Simulation summary

crystal; space group; functional; result
Rb2Tl2Te2Se; C2/m; r2SCAN+rVV10; "mean net atomic charge of Rb from Bader analysis 0.80 e; mean net atomic charge of Tl from Bader analysis 0.42 e; mean net atomic charge of Te from Bader analysis -0.79 e; mean net atomic charge of Se from Bader analysis -0.87 e"
Ti2NbNi; P4/mmm; r2SCAN; "ε2^inter(3 eV) 21; ε2^inter(5 eV) 11"
Ca2PtGe2; C2/m; r2SCAN; "elastic constant C44 45.8 GPa; elastic constant C55 41.4 GPa; elastic constant C66 40.8 GPa; elastic constant C15 -6.1 GPa; elastic constant C25 7.4 GPa; elastic constant C35 3.6 GPa"
C13H13O5PW; P-1; HSE06; "computed minimum direct band gap 3.74 eV; computed band gap with SOC 3.69 eV; computed Eg^dir (with SOC) 3.69 eV"